Computed values

compound & space group & system & theory & remark & true interstitial energy above the ground-state configuration on a host lattice site [eV] \\
\hline
orthorhombic NiSi & Pnma, orthorhombic & niobium interstitial migration, axes b < a < c & RPBE on r²SCAN geometries & not checked against measurements & 1.42 \\
hexagonal ZrB$_2$ & P6/mmm, hexagonal & tin interstitial migration & optB86b-vdW on r²SCAN geometries & not checked against measurements & 4.43 \\
RuSi & Pm-3m & V migration by the interstitial mechanism & r2SCAN & not checked against measurements & 0.41 \\
hexagonal Ta$_5$N$_6$ & P6$_3$/mcm, hexagonal & bismuth interstitial migration & RPBE on r²SCAN geometries & not checked against measurements & 0.22 \\
trigonal V$_2$N & P$\bar{3}$1m, trigonal & titanium interstitial migration & RPBE on r²SCAN geometries & not checked against measurements & 0.88 \\